Simulation summary

Within r²SCAN ΔSCF on HSE06 geometries, a Zr atom (bonded to 7 O at 2.04 to 2.79 Å; 3.7 Å into the amorphous Hf0.5Zr0.5O2 from the interface) in a stack of a-Hf$_{0.5}$Zr$_{0.5}$O$_2$/a-SiO$_2$ stack (remark: atoms' shifts narrowly missed their lab check; one small model of the interface) is found to have a core-level Zr 3d binding-energy shift (relative to the mean line inside the amorphous Hf0.5Zr0.5O2) of 0.38 eV.
Within harmonic transition-state theory on rev-vdW-DF2, the reaction SiC* → C* + Si* on Si-terminated Mo3Si(110) (remark: this method missed its lab check on barriers) is found to have a log10 of the forward rate constant in s⁻¹ (200 °C) of 3.8, a log10 of the forward rate constant in s⁻¹ (300 °C) of 5.4, a log10 of the forward rate constant in s⁻¹ (400 °C) of 6.5 and a log10 of the backward rate constant in s⁻¹ (300 °C, per site at unit coverages) of 8.8.
Within DFT (PBEsol), a 6-atom Ag cluster on bare InP(110) (unreacted with the surface) (remark: the same calculation in r2SCAN+rVV10 missed its lab check; a larger cell may hold a lower, longer shape) is found to have an energy of the heaped or upright form less the flat-lying form of 0.09 eV.
gaseous FeBr2 (name: iron dibromide) was studied in ωB97X-D3(BJ), where its Fe-Br distance (center to ligand) equals 2.279 Å and its Br-Fe-Br angle equals 180 degrees.
ZrO$_2$ in space group Pca2₁ (No. 29) ((111) film, +3% biaxial strain, single domain, axis 1 = long axis, axis 3 ∥ P (fluorite reference)) was studied in DFT (LDA) (remark: not checked against measurements), where its piezoelectric constant e33 equals -1.86 C/m², its piezoelectric constant e31 equals -2.38 C/m², its piezoelectric constant e32 equals -2.21 C/m², its piezoelectric constant e15 equals -0.33 C/m² and its piezoelectric constant e24 equals 0.93 C/m².
substitutional S at the Ni site 2.1 Å below the Al/Ni-terminated NiAl(110) surface was studied in RPBE on rescaled rev-vdW-DF2 geometries (remark: the same calculation in rev-vdW-DF2 missed its lab check on pure metals), where its substitution energy (S taken from gaseous H2S minus H2, Ni returned to ferromagnetic solid Ni) equals 2.36 eV and its segregation energy (from the like site 4.2 Å deep, negative if this site is favored) equals -0.53 eV.
A freestanding (001) thin film (t = 0.78 nm) of tetragonal moly disilicide (space group No. 139) (6 atomic planes, both surfaces ending in Si 1.29 Å above the adjacent Mo plane as cut) was studied in DFT (r2SCAN) (remark: this method missed its lab check on elements' work functions), where its work function equals 4.59 eV.
the aqueous cleavage of the Si-O bond of SiH3-OSiH3 (a cluster model of hydrogen silsesquioxane) by HF with H3O⁺ (3 further explicit waters, etchant at 1 mol/L, its parts already together, associative path) was studied in LC-ωPBE-D3(BJ)/SMD//B3LYP-D4 (remark: this method missed its lab check), where its Gibbs energy of the reactant complex relative to the separated reactants (25 °C) equals 37.2 kJ/mol, its Gibbs energy of the first intermediate relative to the separated reactants (adduct, 25 °C) equals 55.8 kJ/mol, its Gibbs energy of the second intermediate relative to the separated reactants (adduct, 25 °C) equals 29.2 kJ/mol and its Gibbs energy of the product complex relative to the separated reactants (25 °C) equals 21.1 kJ/mol.